crystal; symmetry; functional; result
B4 Ta2 V1; #71; r²SCAN; "ωp 5.17 eV; rms band velocity at the Fermi level 5.38 ×10⁵ m/s; ρλ 10.7 ×10⁻¹⁶ Ω m²; lowest free-carrier plasma energy 4.83 eV; ωp,max 5.54 eV; ρ × λ (best axis) 8.91 ×10⁻¹⁶ Ω m²"
B2 Ba1 Cr1 O6; #2; r2SCAN+U; "elastic modulus c45 -2.9 GPa; elastic modulus c46 -18.5 GPa; elastic modulus c56 -17.6 GPa"
Sb2 Sc3 Te1; #194; r2SCAN+rVV10; mean interband ε″ (800–2500 nm) 16
S8 Sc3 Y4; #12; r²SCAN; "distance between the nearest scandium and sulfur atoms 2.64 Å; distance between the nearest yttrium and sulfur atoms 2.69 Å"
Au1 Ni2 Y3; #123; r²SCAN; "mean atoms-in-molecules (AIM) basin volume for Y 15.7 Å^3; mean atoms-in-molecules (AIM) basin volume for Ni 23.4 Å^3; mean atoms-in-molecules (AIM) basin volume for Au 28.8 Å^3"
As2 Ca5 O1 S1; #36; HSE; computed bandgap 1.93 eV
La1 Mn1 Sb2; #129; r2SCAN+rVV10; "distance between the nearest manganese and antimony atoms 2.82 Å; Sb–Sb nearest-neighbor distance 3.08 Å; distance between the nearest lanthanum and antimony atoms 3.31 Å"
Ag1 Au2 F8 Tl1; #82; r²SCAN; electron eff. mass (ab plane) 2.2 m_e